Computed values

| crystal | symmetry | case | theory | remark | result | measured |
|---|---|---|---|---|---|---|
| W-Nb compound WNb5 | Cmmm | - | PET-OMat-S (machine-learned potential) | - | enthalpy of formation 0.00 eV per atom | - |
| Ru-Pt compound RuPt | P4/mmm | - | DFT-LDA | - | DOS within ~0.4 eV of EF 1.275 states/eV per atom; mixing enthalpy (reference states: Pt and Ru, both in space group Fm-3m) 20.13 meV/atom | - |
| lanthanum indium gallium oxide La2InGaO6 | R-3 | - | DFT-LDA | - | effective mass of electrons 0.56 mₑ | - |
| BeCd3Se2Te2 | Pmm2 | - | TM | - | effective mass of electrons 0.12 mₑ | - |
| tantalum titanium vanadium silicide TaTiVSi6 | Fmm2 | - | GGA-PBEsol | - | density ρ 6.053 g/cc; nearest-neighbor distance averaged over all atoms 2.587 Å; a-axis lattice constant 4.518 Å; lattice parameter b 8.034 Å; cell parameter along the c axis 13.55 Å; average distance from the Ta site to its 14 nearest neighbors 2.804 Å | - |
| Al4P2AsSb | P3m1 | - | HSE | - | calculated minimum direct energy gap 1.156 eV | - |
| stannite-type Cu2HgSnSe4 | - | +0.5% uniaxial strain along [110] | HISS | - | calculated band-gap energy 0.80 eV | unstrained Cu2HgSnSe4 (stannite, I-42m): band gap 0.17 eV (300 K, direct) |
| HfTi4ZrN6 | P4/mmm | - | optB88-vdW | doubtful: it includes the strain energy of another functional's geometry | enthalpy of formation -2.02 eV per atom | - |
| Mg-Zr-Pd-Ag compound MgZrPdAg | F-43m | - | r²SCAN | - | DOS within ~0.2 eV of EF 0.731 states/eV per atom; average Fermi velocity 4.289 10⁵ m/s; Hill shear modulus 33.04 GPa; E_VRH 90.51 GPa; single-crystal elastic constant C11 146.2 GPa; single-crystal elastic constant C12 100.4 GPa | - |
| Rh-Pt-Pd compound RhPt2Pd | P4/mmm | - | r²SCAN | - | DOS within ~0.2 eV of EF 1.880 states/eV per atom; average Fermi velocity 2.846 10⁵ m/s | - |
| YAlO2S | P4mm | - | GGA-PBEsol | - | Hill shear modulus 68.55 GPa; E_VRH 173.9 GPa; single-crystal elastic constant C11 247.8 GPa; single-crystal elastic constant C12 111.0 GPa; single-crystal elastic constant C13 65.37 GPa | - |
| cadmium mercury zinc selenide CdHg2Zn2Se5 | I-4m2 | +2% biaxial strain in the (001) plane | HSE | - | calculated minimum direct energy gap 0.969 eV | - |
| MnPt5 | Cmmm | -1% biaxial strain in the (010) plane | SCAN+rVV10 | - | net magnetic moment μ 0.86 μB per atom | - |
| calcium manganese silver germanide CaMnAgGe2 | F222 | - | r²SCAN+rVV10 | - | DOS within ~0.4 eV of EF 0.287 states/eV per atom; spin polarisation near the Fermi level 5.29 %; maximum site-projected spin moment 4.008 Bohr magnetons | - |
| CsScS2O8 | P-3m1 | - | HSE | - | calculated band-gap energy 6.25 eV | - |
| BaInGeH | P3m1 | - | GGA-PBEsol | - | directionally averaged hole effective mass (harmonic mean) 0.765 mₑ; Hill shear modulus 32.70 GPa; E_VRH 78.34 GPa; single-crystal elastic constant C11 111.1 GPa; single-crystal elastic constant C12 28.49 GPa | - |
| sodium magnesium gallium oxide NaMg2GaO4 | I-42m | - | HSE | - | calculated minimum direct energy gap 4.860 eV | - |
| ordered Mg0.8Zn0.2Se | R3m | at 6 GPa | r²SCAN | - | calculated minimum direct energy gap 2.908 eV | - |
| Rb2AuCl | P4/mmm | - | HSE | - | enthalpy of formation -1.10 eV per atom | - |
| hafnium zinc nitride Hf2ZnN | R-3m | - | HSE | - | lowest zone-center optical phonon frequency (negative if imaginary) 117.6 cm^-1 | - |
| ordered Ga0.2Al0.8N | Imm2 | -0.5% uniaxial strain along [100] | PET-OMAD-S (machine-learned potential) | - | elastic strain energy 0.272 meV/atom; axial stress under uniaxial loading (tensile positive) -1.559 GPa | - |
| cadmium mercury telluride CdHg2Te3 | Cmc2_1 | - | SevenNet-l3i5 (machine-learned potential) | - | polycrystalline transverse sound velocity 1.302 km/s; Debye temperature (elastic) 130.9 K | - |
| platinum boride PtB | I4/mmm | - | r²SCAN | - | bulk resistivity at room temperature 8.7 μΩ-cm | - |
| calcium palladium silicide Ca2Pd3Si | R-3m | - | DFT-LDA | - | DOS within ~0.2 eV of EF 0.340 states/eV per atom | - |